Compound & Case & Functional & Remark & E_mix (reference: WMoSe4 and WMoTe4 sheets of the same type) [meV/atom] \\
\hline
WMoTeSe3 & 2D sheet & DFT-LDA & doubtful: it includes the strain energy of another functional's geometry & 8.915 \\